| Crystal | Space group | System | Functional | Result | experiment |
|---|---|---|---|---|---|
| Hg2Ca | P6/mmm | - | r²SCAN+rVV10 | theoretical density 9.95 g/cm^3; decomposition energy (negative if stable) -36 meV/atom; cohesive energy (E_coh) 1.78 eV per atom; total DOS at the Fermi energy 0.42 per eV per atom | - |
| B2 AgSc | Pm-3m | - | r2SCAN | theoretical density 6.37 g/cm^3; decomposition energy (negative if stable) -22 meV/atom; cohesive energy (E_coh) 3.71 eV per atom; total DOS at the Fermi energy 0.68 per eV per atom | - |
| Sn2Ga2S5 | Pna2_1 | - | r2SCAN | theoretical density 4.09 g/cm^3; decomposition energy (negative if stable) -6 meV/atom; cohesive energy (E_coh) 3.68 eV per atom | density 4.23 g/cm³ (orthorhombic, X-ray density) |
| AgSc2Se | P6_3/mmc | - | r2SCAN | theoretical density 5.41 g/cm^3; decomposition energy (negative if stable) 134 meV/atom; cohesive energy (E_coh) 4.28 eV per atom; total DOS at the Fermi energy 0.59 per eV per atom | - |
| Sn24MgPb7Te32 | R3m | - | HSEsol | theoretical density 6.94 g/cm^3; decomposition energy (negative if stable) 5 meV/atom | - |
| Ti3CaO7 | Pnma | - | r2SCAN | theoretical density 3.37 g/cm^3; decomposition energy (negative if stable) 92 meV/atom; cohesive energy (E_coh) 6.57 eV per atom | - |
| NbScDy2O7 | Imma | - | r2SCAN | theoretical density 6.93 g/cm^3; decomposition energy (negative if stable) 49 meV/atom | - |
| GaIrO4 | Cmmm | - | r2SCAN | theoretical density 8.69 g/cm^3; decomposition energy (negative if stable) 20 meV/atom; cohesive energy (E_coh) 4.88 eV per atom; total DOS at the Fermi energy 0.02 per eV per atom | - |
| Mo | P63/mmc | - | r2SCAN | theoretical density 9.98 g/cm^3; cohesive energy (E_coh) 5.13 eV per atom; total DOS at the Fermi energy 1.141 per eV per atom | Mo (Im-3m): cohesive energy 658 kJ/mol (atomisation enthalpy); Mo (bc cubic, Im-3m): density 10.2 g/cm³ (293 K) |
| CdPtSm | P-62m | - | r2SCAN | theoretical density 11.38 g/cm^3; decomposition energy (negative if stable) -38 meV/atom; total DOS at the Fermi energy 0.76 per eV per atom | - |
| Ir3Sc2Ge5 | Ibam | non-spin-polarized | r2SCAN | theoretical density 9.92 g/cm^3; cohesive energy (E_coh) 5.50 eV per atom; total DOS at the Fermi energy 0.348 per eV per atom | - |
| AuIn5Se8 | P-42m | - | r²SCAN+rVV10 | theoretical density 5.95 g/cm^3; decomposition energy (negative if stable) 26 meV/atom; cohesive energy (E_coh) 3.34 eV per atom | - |